Crystal  Space group  System  Theory  Remark  Result
La3Rh2CdGa2  Amm2  -  PBEsol+DMFT  -  largest persistent d-electron local moment in the paramagnet 0.044 Bohr magnetons; maximum equal-time d-shell moment 1.177 Bohr magnetons; mass enhancement factor 1.029
PtFe₂  C2/m  -  PBEsol+DMFT  -  largest persistent d-electron local moment in the paramagnet 2.495 Bohr magnetons; maximum equal-time d-shell moment 2.751 Bohr magnetons
Fe2Co3PtNi2  Cmmm  -  PBEsol+DMFT  -  largest persistent d-electron local moment in the paramagnet 2.337 Bohr magnetons; maximum equal-time d-shell moment 2.650 Bohr magnetons
Cr2N  P42/mnm  -  PBEsol+DMFT  -  largest persistent d-electron local moment in the paramagnet 0.621 Bohr magnetons; maximum equal-time d-shell moment 2.096 Bohr magnetons; mass enhancement factor 1.700
TiCrF₆  R-3  -  PBEsol+DMFT  -  largest persistent d-electron local moment in the paramagnet 2.952 Bohr magnetons; maximum equal-time d-shell moment 3.015 Bohr magnetons
Ga₂Ni₂Sr  I4/mmm  -  PBEsol+DMFT  -  largest persistent d-electron local moment in the paramagnet 0.088 Bohr magnetons; maximum equal-time d-shell moment 0.977 Bohr magnetons; mass enhancement factor 1.220
NiCuO₂  I4₁22  -  PBEsol+DMFT  -  largest persistent d-electron local moment in the paramagnet 1.799 Bohr magnetons; maximum equal-time d-shell moment 1.855 Bohr magnetons
Fe10CoPd  C2/m  +1% uniaxial strain along [010]  PBEsol+DMFT  -  largest persistent d-electron local moment in the paramagnet 2.356 Bohr magnetons; maximum equal-time d-shell moment 2.650 Bohr magnetons
A15 IrMo₃  -  -  PBEsol+DMFT  -  largest persistent d-electron local moment in the paramagnet 0.129 Bohr magnetons; maximum equal-time d-shell moment 1.770 Bohr magnetons; mass enhancement factor 1.112
Pt4CoNi  P4/nmm  +4.5% shear strain between [110] and [001]  PBEsol+DMFT  -  largest persistent d-electron local moment in the paramagnet 1.322 Bohr magnetons; maximum equal-time d-shell moment 1.798 Bohr magnetons; mass enhancement factor 2.087
AlNi₅Se₂  I4/mmm  +0.75% biaxial strain in the (001) plane  PBEsol+DMFT  -  largest persistent d-electron local moment in the paramagnet 0.084 Bohr magnetons; maximum equal-time d-shell moment 1.020 Bohr magnetons; mass enhancement factor 1.398
CuNiCo  P3m1  -  PBEsol+DMFT  -  largest persistent d-electron local moment in the paramagnet 0.922 Bohr magnetons; maximum equal-time d-shell moment 1.631 Bohr magnetons; mass enhancement factor 2.326
Co₃MoW₂  Pmm2  at 3 GPa  PBEsol+DMFT  -  largest persistent d-electron local moment in the paramagnet 0.356 Bohr magnetons; maximum equal-time d-shell moment 1.747 Bohr magnetons; mass enhancement factor 1.426
FeRu5Si4  P4/mmm  -  PBEsol+DMFT  not the ground state  largest persistent d-electron local moment in the paramagnet 2.642 Bohr magnetons; maximum equal-time d-shell moment 2.857 Bohr magnetons
In₃Cd₂ZnV  C2/m  -  PBEsol+DMFT  -  largest persistent d-electron local moment in the paramagnet 0.807 Bohr magnetons; maximum equal-time d-shell moment 2.309 Bohr magnetons; mass enhancement factor 1.468
CuCaO₂  Cmmm  +0.5% uniaxial strain along [001]  PBEsol+DMFT  -  largest persistent d-electron local moment in the paramagnet 0.780 Bohr magnetons; maximum equal-time d-shell moment 0.915 Bohr magnetons